DFT results

compound; space group; observed; theory; remark; formation energy from the elements [eV atom⁻¹]
TiNb2Mo3Co7; R3m; -; PBE; doubtful; -0.14
LuScMn2O6; P-3m1; -; PBEsol; -; -2.71
GeZnSeTe; P-6m2; -; SCAN; doubtful: it includes the strain energy of another functional's geometry; -0.04
WMoSe4; P-6m2; -; rev-vdW-DF2; -; -0.64
cubic PbTiO3; Pm-3m; PbTiO3 (P4mm): formation enthalpy = -1195 kJ/mol (298 K); LDA; doubtful: it includes the strain energy of another functional's geometry; -2.61
Hf3Si3P8; C2; -; PBEsol; -; -0.38
HfW3Si3Ge; Pm; -; PBE; -; -0.11
Mn2CoSn; F-43m; -; PBE; -; 0.12